Compound, Symmetry, Case, Functional, Defect formation energy [eV]
tetragonal IrPt2Al3, No. 139, "neutral point defect V_{Al} (next to 4 Al, 4 Ir and 4 Pt), 24-atom cell, μi = μi(pure element)", r2SCAN, 1.9